{"compound": "ZnO (space group P63mc) doped with 2.6×10²¹ cm⁻³ H (6.25% of the O sublattice)", "system": "ordered neutral dopants, r2SCAN lattice parameters of the pristine host, site symmetry 3m, spin-orbit coupling neglected", "method": "TASK on r2SCAN geometries", "remark": "not checked against measurements; another form is close in energy, and other methods may prefer it", "dopant scattering potential for electrons (rms matrix element times cell volume, between states 0.60 Å⁻¹ apart and 1.05 eV from the band edge) [eV Å³]": 170}
{"compound": "F-43m phase of InAs with P-for-As substitution at 6.25% of the As positions (doping level 1.1×10²¹ cm⁻³)", "system": "regular array of uncharged dopant atoms, r2SCAN+rVV10-optimized cell of the undoped host, spin-orbit effects omitted", "method": "HSE06 on r2SCAN geometries", "remark": "not checked against measurements", "dopant scattering potential for electrons (rms matrix element times cell volume, between states 1.03 Å⁻¹ apart and 1.19 eV from the band edge) [eV Å³]": 2}
{"compound": "ZnO (space group P63mc) doped with 2.6×10²¹ cm⁻³ Br (6.25% of the O sublattice)", "system": "neutral dopants on a regular lattice, r2SCAN cell of the dopant-free crystal, SOC off", "method": "DFT (r2SCAN)", "remark": "not checked against measurements", "dopant scattering potential for electrons (rms matrix element times cell volume, between states 0.60 Å⁻¹ apart and 1.05 eV from the band edge) [eV Å³]": 65}
{"compound": "F-43m phase of SiGe with Sb-for-Ge substitution at 6.25% of the Ge positions (doping level 1.5×10²¹ cm⁻³)", "system": "ordered alloy, periodically repeated neutral dopants, lattice constants fixed at the undoped r2SCAN values, no SOC", "method": "TASK on r2SCAN geometries", "remark": "not checked against measurements", "dopant scattering potential for electrons (rms matrix element times cell volume, between states 1.13 Å⁻¹ apart and 0.07 eV from the band edge) [eV Å³]": 66}
{"compound": "GaN (space group P63mc) doped with 1.2×10²¹ cm⁻³ O (2.78% of the N sublattice)", "system": "neutral dopants on a regular lattice, r2SCAN cell of the dopant-free crystal, SOC off", "method": "TASK on r2SCAN geometries", "remark": "not checked against measurements", "dopant scattering potential for electrons (rms matrix element times cell volume, between states 0.61 Å⁻¹ apart and 1.21 eV from the band edge) [eV Å³]": 120}
{"compound": "ZnO (P63mc) with Ti on 2.08% of the Zn sites (8.8×10²⁰ cm⁻³)", "system": "periodic array of neutral dopants, at the undoped r2SCAN lattice, no spin-orbit coupling", "method": "DFT (r2SCAN)", "remark": "not checked against measurements", "dopant scattering potential for electrons (rms matrix element times cell volume, between states 0.60 Å⁻¹ apart and 1.05 eV from the band edge) [eV Å³]": 25}
{"compound": "heavily Ta-doped ZnO (P6₃mc) at a doping level of 8.8×10²⁰ cm⁻³ (2.08% of Zn replaced)", "system": "ordered neutral dopants, r2SCAN lattice parameters of the pristine host, site symmetry 3m, spin-orbit coupling neglected", "method": "TASK on r2SCAN geometries", "remark": "not checked against measurements", "dopant scattering potential for electrons (rms matrix element times cell volume, between states 0.60 Å⁻¹ apart and 1.05 eV from the band edge) [eV Å³]": 210}
{"compound": "Ca-doped InGaZnO4 (R3m, 25% of Zn sites substituted, 3.1×10²¹ cm⁻³)", "system": "crystal with separate Ga and Zn layers, neutral dopants in a periodic supercell, undoped r2SCAN lattice parameters, without SOC", "method": "DFT (r2SCAN)", "remark": "not checked against measurements", "dopant scattering potential for electrons (rms matrix element times cell volume, between states 1.12 Å⁻¹ apart and 2.69 eV from the band edge) [eV Å³]": 29}
{"compound": "3C-SiC (space group F-43m) with 0.926% of the C atoms replaced by Sb (4.5×10²⁰ cm⁻³)", "system": "neutral dopants on a regular lattice, r2SCAN cell of the dopant-free crystal, SOC off", "method": "DFT (r2SCAN)", "remark": "not checked against measurements", "dopant scattering potential for electrons (rms matrix element times cell volume, between states 1.44 Å⁻¹ apart and 0.00 eV from the band edge) [eV Å³]": 140}
{"compound": "chlorine-doped SnO2 (P42/mnm) with [Cl_O] = 8.6×10²⁰ cm⁻³ (1.56% of that sublattice)", "system": "ordered uncharged dopants of point symmetry mm2, r2SCAN-optimized lattice of the undoped material, spin-orbit effects ignored", "method": "HSE06 on r2SCAN geometries", "remark": "not checked against measurements; another form is close in energy, and other methods may prefer it", "dopant scattering potential for electrons (rms matrix element times cell volume, between states 0.66 Å⁻¹ apart and 1.28 eV from the band edge) [eV Å³]": 51}
{"compound": "InGaZnO4:Mg (R3m) at a doping concentration of 7.7×10²⁰ cm⁻³ (6.25% of Zn replaced)", "system": "crystal with separate Ga and Zn layers, neutral dopants in a periodic supercell, undoped r2SCAN lattice parameters, without SOC", "method": "DFT (r2SCAN)", "remark": "not checked against measurements", "dopant scattering potential for electrons (rms matrix element times cell volume, between states 0.60 Å⁻¹ apart and 1.09 eV from the band edge) [eV Å³]": 18}
{"compound": "GaAs (F-43m) with Te replacing 1.56% of the As atoms (3.4×10²⁰ cm⁻³)", "system": "neutral dopants on a regular lattice, r2SCAN cell of the dopant-free crystal, SOC off", "method": "LAK on r2SCAN geometries", "remark": "not checked against measurements", "dopant scattering potential for electrons (rms matrix element times cell volume, between states 0.96 Å⁻¹ apart and 0.43 eV from the band edge) [eV Å³]": 32}